First-principles data

Compound & Case & Method & Remark & Result \\
\hline
Hf$_{0.5}$Zr$_{0.5}$O$_2$ (polar orthorhombic Pca2₁) doped with Mg on 3.12% of the cation sublattice and charge-balanced by vacancies on 1.56% of O sites & (111) film, -3% biaxial strain, one Zr$_{16}$Hf$_{15}$MgO$_{63}$ SQS & LDA & not checked against measurements & unit-cell dimension a 5.121 angstrom; b-axis length 4.957 angstrom; c-axis length 4.981 angstrom \\
La-doped wurtzite Al$_{0.67}$Sc$_{0.33}$N with La on 8.33% of cation sites & (0001) film, 0% biaxial strain, one Al$_{28}$Sc$_{16}$La$_4$N$_{48}$ SQS & PBEsol & not checked against measurements & unit-cell dimension a 3.333 angstrom; c-axis length 5.075 angstrom \\
FE o-phase HfO$_2$ (Pca2_1) containing clusters of adjacent substitutional La atoms (12.5% of cations) and compensating O vacancies (3.12% of O sites) & Hf$_{28}$La$_4$O$_{62}$ periodic cell, no epitaxial constraint, relaxed lattice & HSE06 & not checked against measurements; the polar phase is strongly distorted & unit-cell dimension a 5.263 angstrom; b-axis length 5.130 angstrom; c-axis length 5.179 angstrom \\
w-AlN with 41.7% Sc on the cation sublattice, ordered as complete columns parallel to c & Al$_{28}$Sc$_{20}$N$_{48}$ periodic cell, no epitaxial constraint, relaxed lattice & PBEsol & - & unit-cell dimension a 3.317 angstrom; c-axis length 4.924 angstrom \\